First-principles data

## stishovite (SiO2) (P42/mnm), (001) surface, film 5.4 angstroms in thickness
HSE06@PBE results
E_vac − E_CBM: 3.07 eV
lab value: SiO2 (amorphous): electron affinity = 0.9 eV (298 K)

## Ga6TeSe2S3, sheet
DFT (LDA) results
remark: doubtful
E_vac − E_CBM: 4.09 eV